Computed values

otherwise bromine-covered silicon (001)-(2×1) surface, reaction Ge2H6(g) → GeH3* + GeH3* (dissociative adsorption) at the two atoms of one dimer (bare Si and bare Si), in-plane supercell area 2.36 nm²
functional: transition-state theory on HSE06-D3(BJ)//r2SCAN+rVV10
remark: r2SCAN+rVV10 missed its lab check on barriers; a lower path may exist
log10 of the rate constant of crossing the barrier in s⁻¹ (from the adsorbed state, 800 °C): 9.6
log10 of the rate constant of crossing the barrier in s⁻¹ (from the adsorbed state, 1000 °C): 10.0

otherwise H-covered Si(001)-2×1, reaction CH3* + H* → CH4(g) (recombinative desorption) at the two atoms of one dimer (Ge-CH3 and Ge-H), 2.36 nm² cell
functional: transition-state theory on RPBE//r2SCAN+rVV10
remark: r2SCAN+rVV10 missed its lab check on barriers
log10 of the rate constant of crossing the barrier in s⁻¹ (400 °C): -3.3
log10 of the rate constant of crossing the barrier in s⁻¹ (600 °C): 0.6
log10 of the rate constant of crossing the barrier in s⁻¹ (800 °C): 3.0
log10 of the rate constant of crossing the barrier in s⁻¹ (1000 °C): 4.7

α-cristobalite SiO2(101) with 4.9 NH2 per nm², etch step (*O)3Si(NH2) + HF(g) + NH3(g) → (*O)2SiF(NH2) + *OH + NH3(g) (HF breaking the Si-O back bond, with NH3 as the proton's relay), 1.63 nm² cell
functional: transition-state theory on r2SCAN+rVV10
remark: this method missed its lab check on barriers; the products lie above the transition state; the surface is metastable, as it has a lower form
log10 of the rate constant of crossing the barrier in s⁻¹ (from the adsorbed state, 25 °C): -4.5
log10 of the rate constant of crossing the barrier in s⁻¹ (from the adsorbed state, 250 °C): 2.4
log10 of the rate constant of crossing the barrier in s⁻¹ (from the adsorbed state, 600 °C): 6.0